[PBE force theorem, mean field] FeVF8 (space group P21), transition: Néel: Néel point from molecular-field theory with force-theorem exchange constants = 905 K
[PBE force theorem, mean field] Tc2CuLaO6 (space group R32, No. 155), transition: Néel: Néel point from molecular-field theory with force-theorem exchange constants = 913 K
[PBE force theorem, mean field] Fe6LiGe6 (space group P6/mmm, No. 191), transition: Néel: Néel point from molecular-field theory with force-theorem exchange constants = 1082 K
[PBE force theorem, mean field] CoF3 (space group C2/c, No. 15), transition: Néel: Néel point from molecular-field theory with force-theorem exchange constants = 248 K